Calculated properties

1. OH-terminated amorphous SiO₂ (4.1 OH nm⁻²), reaction [C2H3O2]* + Mo(NtBu)2(NMe2)2 → NMe2* + [C2H3O2]Mo(NtBu)2(NMe2) (Mo(NtBu)2(NMe2)2 = bis(tert-butylimido)bis(dimethylamido)molybdenum) at a full inhibitor layer of acetic acid (bound by AcOH + OH* → C2H3O2* + H2O; 3.4 per nm²), simulation cell cross-section 1.45 nm²: rev-vdW-DF2//r²SCAN+rVV10 (remark: not checked against measurements; from a constrained structure, not a true saddle; one patch of a glass that a learned potential made; the slab has a lower form) transition-state energy (relative to the separated reactants) 0.58 eV, activation barrier (from the adsorbed state) 1.35 eV
2. OH-terminated amorphous Al₂O₃ (7.2 OH nm⁻²), reaction [C4H7O2]* + Mo(CO)6 → [C4H7O2]Mo(CO)5* + CO at a full inhibitor layer of butanoic acid (bound by nPrCOOH + OH* → C4H7O2* + H2O; 4.5 per nm²), less one molecule per cell,, simulation cell cross-section 1.11 nm²: r²SCAN+rVV10 (remark: not checked against measurements; an unconfirmed saddle; one patch of a glass that a learned potential made; the reference layer relaxed to a lower form; the slab has a lower form) transition-state energy (relative to the separated reactants) 0.75 eV, activation barrier (from the adsorbed state) 1.64 eV
3. Na₂Si₂O₅ glass, reaction Si-O + H2O → Si-OH + H-O of one molecule with one Si-O bond, lowest obtained in a survey of bonds of the same type: PBE0-D3(BJ) on r²SCAN+rVV10 geometries (remark: barely checked against measurements; a learned potential made the glass; probably about 0.2 eV too low, to judge by coupled cluster on molecules; the search is unsure in glasses with a metal; the attacked bond doesn't fully break) transition-state energy (relative to the free gas and the empty glass) 0.08 eV
4. OH-terminated amorphous HfO₂ (6.7 OH nm⁻²), reaction O-H* + Hf(NEtMe)4 → O-Hf(NEtMe)3* + HNEtMe (Hf(NEtMe)4 = tetrakis(ethylmethylamido)hafnium) at a full inhibitor layer of acetylacetone (enol) (bound by Hacac + OH* → C5H7O2* + H2O; 3.3 per nm²), less one molecule per cell,, simulation cell cross-section 1.19 nm²: optB88-vdW//r²SCAN+rVV10 (remark: not checked against measurements; one patch of a glass that a learned potential made) transition-state energy (relative to the separated reactants) 0.36 eV, shift of the transition-state energy by the inhibitor (inhibited less uninhibited surface, each at its best site) 2.54 eV, reaction energy (from the separated reactants to the adsorbed products) 0.39 eV, reaction energy (from the separated reactants to the separated products) 0.82 eV
5. amorphous Si3N4 with 4.3 NH2 and 4.3 NH per nm², reaction Mo(CO)6 → MoC6O6(NH2)* (in which the surface's Si-N bond parts, with what it took from the surface in brackets) at a full inhibitor layer of benzenethiol (bound by PhSH + NH2* → C6H5S* + NH3; 3.4 per nm²), 1.16 nm² cell: rev-vdW-DF2//r²SCAN+rVV10 (remark: not checked against measurements; its edge-sharing tetrahedra may be unusually reactive; one patch of a glass that a learned potential made; the slab has a lower form) transition-state energy (relative to the separated reactants) 2.61 eV, activation barrier (from the adsorbed state) 2.98 eV, shift of the transition-state energy by the inhibitor (inhibited less uninhibited surface, each at its best site) 1.57 eV, reaction energy (from the separated reactants to the adsorbed products) 0.99 eV
6. clean (0001) facet of Ru, reaction Ta(NMe2)5 → Ta(NMe2)4* + NMe2* (Ta(NMe2)5 = pentakis(dimethylamido)tantalum) at a full inhibitor layer of butanethiol (bound by BuSH → C4H9S* + ½ H2; 5.7 per nm²), less one molecule per cell,, simulation cell cross-section 1.57 nm²: rev-vdW-DF2//r²SCAN+rVV10 (remark: not checked against measurements; from a constrained structure, not a true saddle) transition-state energy (relative to the separated reactants) 6.10 eV, activation barrier (from the adsorbed state) 6.71 eV, shift of the transition-state energy by the inhibitor (inhibited less uninhibited surface, each at its best site) 7.69 eV
7. clean (110) facet of W, reaction Hf(OtBu)4 → Hf(OtBu)3* + OtBu* (Hf(OtBu)4 = tetrakis(tert-butoxo)hafnium) at a full inhibitor layer of acetylacetone (enol) (bound by Hacac → C5H7O2* + ½ H2; 2.7 per nm²), simulation cell cross-section 1.48 nm²: optB88-vdW//r²SCAN+rVV10 (remark: not checked against measurements; from a constrained structure, not a true saddle; the inhibitors move aside, over an unknown barrier) transition-state energy (relative to the separated reactants) 3.56 eV, activation barrier (from the adsorbed state) 4.69 eV, shift of the transition-state energy by the inhibitor (inhibited less uninhibited surface, each at its best site) 5.98 eV
8. clean (111) facet of Cu, reaction RuO4 → RuO4* (between the inhibitors) at a full inhibitor layer of butanoic acid (bound by nPrCOOH → C4H7O2* + ½ H2; 6.1 per nm²), simulation cell cross-section 1.48 nm²: optB88-vdW//r²SCAN+rVV10 (remark: not checked against measurements; the inhibitors move aside, over an unknown barrier; the top may be a constrained point on the way into the layer) transition-state energy (relative to the separated reactants) 1.07 eV
9. clean (100) surface of TiN, reaction RuO4 → RuO3* + O* at a full inhibitor layer of pyridine (bound by pyridine → C5H4N* + ½ H2; 4.5 per nm²), less one molecule per cell,, simulation cell cross-section 1.78 nm²: r²SCAN+rVV10 (remark: not checked against measurements; its electronic state is in doubt) transition-state energy (relative to the separated reactants) -5.36 eV, activation barrier (from the adsorbed state) 0.34 eV, shift of the transition-state energy by the inhibitor (inhibited less uninhibited surface, each at its best site) 1.63 eV, reaction energy (from the separated reactants to the adsorbed products) -5.66 eV
10. clean (110) facet of Mo, reaction Ru(tmm)(CO)3 → C7H5O3Ru* + H* (by C-H scission; Ru(tmm)(CO)3 = tricarbonyl(trimethylenemethane)ruthenium) at a full inhibitor layer of acetylacetone (enol) (bound by Hacac → C5H7O2* + ½ H2; 3.3 per nm²), simulation cell cross-section 1.54 nm²: rev-vdW-DF2//r²SCAN+rVV10 (remark: not checked against measurements) transition-state energy (relative to the separated reactants) 2.74 eV, activation barrier (from the adsorbed state) 3.18 eV, shift of the transition-state energy by the inhibitor (inhibited less uninhibited surface, each at its best site) 7.34 eV, reaction energy (from the separated reactants to the adsorbed products) 1.91 eV
11. OH-terminated amorphous TiO₂ (4.1 OH nm⁻²), reaction [C2H3O2]* + MoCl5 → Cl* + [C2H3O2]MoCl4* at a full inhibitor layer of acetic acid (bound by AcOH + OH* → C2H3O2* + H2O; 4.1 per nm²), less one molecule per cell,, simulation cell cross-section 1.46 nm²: r²SCAN+rVV10 (remark: not checked against measurements; an unconfirmed saddle; one patch of a glass that a learned potential made; other bonds change too) transition-state energy (relative to the separated reactants) -0.10 eV, activation barrier (from the adsorbed state) 1.12 eV